Tm(OH)2Br in P21/m; r2SCAN+rVV10; formation energy -2.25 eV/atom
KNp2Se6 in Immm, #71; r2SCAN+rVV10; formation energy -1.40 eV/atom